First-principles data

[EAM (force field)] NiPdPtFe(112̄0) slab (R3m), 4.0 Å slab: surface energy γ = 2.3 J m⁻²
[PET-OMat-S (machine-learned potential)] Ca2VO4 (Pbam), (010) surface, 13.7 Å film: surface energy γ = 1.2 J m⁻²
[DFT-HSE06] CaCu9Cd2 (P4/mbm), (100) surface, 12.4 Å film (remark: doubtful: it includes the strain energy of another functional's geometry): surface energy γ = 1.2 J m⁻²
[PET-MAD-S 1.6 (machine-learned potential)] Ga₂RhMg₃(0 0 1) slab (Immm), 7.7 Å slab: surface energy γ = 0.8 J m⁻²
[r2SCAN+D3(BJ)] Al₂Sr₃Ge₄(1 1 0) slab (C2/m), 15.8 Å slab: surface energy γ = 0.9 J m⁻²
[rVV10] Ni₃Ta(0001) slab (R3̄m), 19.2 Å slab (remark: doubtful: it includes the strain energy of another functional's geometry): surface energy γ = 2.3 J m⁻²
[MACE-MPA-0+D3(BJ) (machine-learned potential)] silver tantalate(1 0 0) slab (P4/mbm), 5.5 Å slab: surface energy γ = 1.0 J m⁻²
[DFT-PBEsol] lithium aluminium oxide(1 1 0) slab (I4₁/amd), 9.6 Å slab: surface energy γ = 2.1 J m⁻²